First-principles data

We ran HSEsol on Hf<sub>Ti</sub> (8-fold site) in hexagonal Ti<sub>5</sub>NiSb<sub>3</sub> (P6<sub>3</sub>/mcm) (1 in every 20 substituted) and found that its density of electronic states g(E) within roughly 0.4 eV on either side of the Fermi level is 0.446 states/eV per atom.
When a (010) thin film of SrSn<sub>2</sub>Se<sub>3</sub> (with a thickness of about 11 Å, orientation given in the ordered crystal's own axes) is calculated with HSE06, the CBM depth below vacuum is 3.40 eV.
When Zr<sub>Ti</sub> (next to 4 Co, 6 Ti and 4 W) in tetragonal Ti<sub>4</sub>WCo<sub>3</sub> (P4/mmm) (1 in every 16 substituted) is calculated with PBEsol, the density of electronic states g(E) within roughly 0.4 eV on either side of the Fermi level is 1.023 states/eV per atom.
When a sheet of Ta2Se is calculated with HSE06, the work function is 3.61 eV.
We ran GAM on Co<sub>Ca</sub> in davemaoite (CaSiO<sub>3</sub>) (Pm-3m) (1 in every 7 substituted) and found that its total spin magnetic moment of the cell is 3 μB and its highest spin moment of any atom is 2.594 μB.
We ran HSE06 on neutral V<sub>C</sub> in hexagonal HfWRuC (P-6m2) (pure-element reservoirs, 32-atom supercell) (remark: doubtful: it includes the strain energy of another functional's geometry) and found that its formation energy is 2.02 eV.
We ran r²SCAN+SOC on neutral V<sub>Ru</sub> (next to 8 Ru and 4 W) in tetragonal W<sub>2</sub>Ru<sub>5</sub>Ir (I4/mmm) (pure-element reservoirs, 32-atom supercell) (remark: doubtful: it includes the strain energy of another functional's geometry) and found that its formation energy is 2.90 eV.
When Co<sub>Pd</sub> (site 5 of 5) in tetragonal MnPd<sub>12</sub>Au<sub>3</sub> (P4/mmm) (1 in every 24 substituted) is calculated with r2SCAN, the density of electronic states g(E) within roughly 0.4 eV on either side of the Fermi level is 0.898 states/eV per atom, the spin polarisation in the vicinity of the Fermi level is -14.77 % and the highest spin moment of any atom is 4.266 μB.
When rhombohedral TiZrTaSe<sub>6</sub> (R3) is calculated with HSE06+D3(BJ), the density of electronic states g(E) within roughly 0.2 eV on either side of the Fermi level is 0.335 states/eV per atom.
We ran r2SCAN on a (110) thin film of Pt<sub>3</sub>Ag<sub>7</sub> (roughly 9 Å in thickness, a {111} face of the cubic parent, outermost silver substituted with gold) and found that its density of electronic states g(E) within roughly 0.2 eV on either side of the Fermi level is 0.498 states/eV per atom.
We ran HSE03 on the (100) surface of FeRh2Sn (I4/mmm) (4.1 Å film) and found that its theoretical band gap is 0.00 eV.
We ran r2SCAN on a monoclinic PdGeBi(001) slab (C2/m) (d<sub>slab</sub> = 15.0 Å) and found that its density of electronic states g(E) within roughly 0.2 eV on either side of the Fermi level is 0.417 states/eV per atom.
When neutral H<sub>i</sub> in monoclinic Na<sub>2</sub>NiPbO<sub>4</sub> (P2/m) (pure-element reservoirs, 32-atom supercell) is calculated with PBEsol, the formation energy is 0.11 eV.
When the (100) surface of Ba3Ge4 (Immm) (4.2 Å film) is calculated with PBEsol, the density of electronic states g(E) within roughly 0.2 eV on either side of the Fermi level is 1.061 states/eV per atom.
We ran HSE06 on neutral He<sub>i</sub> in orthorhombic KNa<sub>2</sub>P (Pmmn) (pure-element reservoirs, 32-atom supercell) (remark: doubtful: it includes the strain energy of another functional's geometry) and found that its formation energy is 0.31 eV.
We ran HSE06 on a neutral Ga vacancy in Mg3PdGa2Al3 (P31m) (27-atom cell) and found that its density of electronic states g(E) within roughly 0.4 eV on either side of the Fermi level is 0.295 states/eV per atom.
When Cu<sub>Sn</sub> in tetragonal perovskite SnTiO<sub>3</sub> (P4mm) (1 in every 8 substituted) is calculated with r2SCAN, the total spin magnetic moment of the cell is 1 μB and the highest spin moment of any atom is 0.632 μB.
We ran GAM on monoclinic Be<sub>2</sub>Si<sub>2</sub>As<sub>3</sub>P (C2) and found that its m<sub>e</sub>* is 0.47 m₀.
When the (110) surface of LaOH (F-43m) (11.9 Å film) is calculated with r2SCAN, the surface formation energy is 0.81 J m-2.
We ran r2SCAN on Sr<sub>Ba</sub> in orthorhombic BaPdNiO<sub>4</sub> (Imma) (1 in every 4 substituted) and found that its lattice parameter a is 6.225 Å, its unit-cell parameter b is 6.219 Å, its lattice parameter c is 9.798 Å, its avg. dopant–NN distance (4 neighbors) is 2.326 Å and its relative change in volume per atom is -1.455 %.
When a tetragonal Al(110) slab (I4/mmm) (d<sub>slab</sub> = 16.0 Å) is calculated with r2SCAN, the work function is 4.37 eV. Measurements on Al (fcc, Fm-3m) find a work function of 4.28 eV ((110) face).
We ran HSE06 on Sc5AuAl4 (P4/mmm) and found that its density of electronic states g(E) within roughly 0.4 eV on either side of the Fermi level is 0.472 states/eV per atom.
We ran PBEsol on a neutral Fe interstitial in Ti3FeS6 (P-31c) (40-atom cell) and found that its density of electronic states g(E) within roughly 0.4 eV on either side of the Fermi level is 0.697 states/eV per atom, its spin polarisation in the vicinity of the Fermi level is 3.47 %, its total spin magnetic moment of the cell is 8.757 μB and its highest spin moment of any atom is 2.124 μB.
We ran r2SCAN on tetragonal V<sub>7</sub>Co (I4/mmm) and found that its V/N is 12.7 Å^3/atom.